Calculated properties

[DFT-PBEsol] Rb4Ag2PAs in Amm2: V/N = 31.1 Å³/atom
[DFT-r2SCAN] NaHgPO4 in Cmcm, #63, point defect Si_P, 1 in every 4 substituted: cell spin magnetic moment = 0.999 Bohr magnetons, maximum spin magnetic moment on a single atom = 0.329 Bohr magnetons